DFT results

Q: What does r2SCAN give for cleavage on the (111) plane of AlP (F-43m) (remark: this method missed its lab check; may depend on the slab's thickness; leaves out plastic flow and lattice trapping)?
A: The lowest mode-I Griffith critical stress intensity K$_{G}$ among all crack-front directions is 0.59 MPa m^0.5 and the maximum Griffith mode-I fracture toughness over crack-front directions is 0.60 MPa m^0.5.

Q: What does r2SCAN give for (100) cleavage of cobalt monosilicide (P2$_{1}$3, cubic) (B20 structure) (remark: this method missed its lab check; r2SCAN probably overstates the clean faces' magnetism; leaves out plastic flow and lattice trapping)?
A: The lowest mode-I Griffith critical stress intensity K$_{G}$ among all crack-front directions is 1.21 MPa m^0.5 and the maximum Griffith mode-I fracture toughness over crack-front directions is 1.22 MPa m^0.5.

Q: What does r2SCAN give for (111) cleavage of Cu$_{3}$Pd (Pm$\bar{3}$m, cubic) (L12 structure) (remark: this method missed its lab check; leaves out plastic flow and lattice trapping)?
A: The lowest mode-I Griffith critical stress intensity K$_{G}$ among all crack-front directions is 0.72 MPa m^0.5 and the maximum Griffith mode-I fracture toughness over crack-front directions is 0.73 MPa m^0.5.

Q: What does r2SCAN give for (0001) cleavage of hafnium diboride (P6/mmm, hexagonal) (AlB2-type structure) (remark: this method missed its lab check; r2SCAN probably overstates the clean faces' magnetism; leaves out plastic flow and lattice trapping)?
A: The K_Ic (Griffith) is 2.06 MPa m^0.5.